Simulation summary

r2SCAN+D3(BJ)-ATM gives AlB5N5As [No. 1] a cell volume per atom of 12.5 A^3/atom.
GGA-PBE gives PtSeTe(11-20) [No. 156] (7.8 Å thick layer) (remark: doubtful: it includes the strain energy of another functional's geometry) a surface energy per unit area of 0.88 J m⁻².
DFT-LDA gives a (100) film of MnP (about 8 Å thick, with As for the outermost P) (remark: doubtful) a magnetic moment of 0.07 μ_B/atom.
GGA-PBEsol gives a neutral vacancy on the P sublattice (site 1 of 2) in Ga2PAs [No. 160] (32-atom supercell, referenced to the pure elements) (remark: doubtful: it includes the strain energy of another functional's geometry) a defect formation energy of 2.76 eV.